Calculated properties

We ran PBEsol on the (11-20) surface of SrMgPd2 (R-3m) (4.5 Å film) and found that its density of states within about 0.2 eV of the Fermi energy is 0.542 states/eV per atom.
When monoclinic VNaF$_{4}$ (P2$_{1}$/c) is calculated with PBEsol, the magnetic moment is 0.33 Bohr magnetons per atom.
We ran optB86b-vdW on a neutral Sc-on-La antisite in intermetallic Mg₆LaSc (P4/mmm, tetragonal) (32-atom cell, from the pure elements) (remark: doubtful: it includes the strain energy of another functional's geometry) and found that its formation energy E$_{f}$ is 0.47 eV.
We ran N12 on a $\mathrm{Ge_{Sn}}$ center (site 1 of 3) in trigonal ordered Sn$_{1.5}$Si$_{5.5}$C (P3m1) (1 of 9 replaced) (remark: doubtful: it includes the strain energy of another functional's geometry) and found that its energy of substitution is -0.89 eV.